When the point defect Si<sub>In</sub> in ordered In<sub>0.25</sub>Al<sub>0.75</sub>P (P-43m) (an ordered alloy) is calculated with HSE06, the distance from the Si atom to its nearest neighbour, P (charge +1) is 2.29 Å and the displacement of the Si atom from the lattice site (charge +1) is 0.02 Å.